DFT results

PbCdS2 (Pmn21), (100) surface, 5.8 Å film / PBEsol / electron affinity: 4.25 eV
2H-AlP, (10-10) surface plane, 13.5 Å film / PBE / electron affinity: 3.92 eV
ordered In0.5Ga0.5Se0.5Te0.5 (R3m, #160), freestanding sheet, 1 layer / HSE06@PBE (remark: doubtful) / electron affinity: 4.21 eV
15R-ZnS (R3m), (11-20) surface, 3.8 Å film / PBEsol / electron affinity: 3.16 eV [experiment: ZnS (cubic, F-43m): electron affinity = 3.9 eV (298 K)]
β-Nb3Br8, freestanding sheet, 2 layers / PBE / electron affinity: 4.34 eV
Ga2Se3, (010) film, about 12 Å thick, with Te for the outermost Se / PBE0@PBE / electron affinity: 3.48 eV
Hf2ZrS5Te, freestanding sheet / LDA / electron affinity: 5.33 eV
wurtzite InP, (11-20) surface plane, 10.4 Å film / vdW-DF-cx / electron affinity: 4.14 eV [experiment: InP (F-43m): electron affinity = 4.4 eV (approximate value)]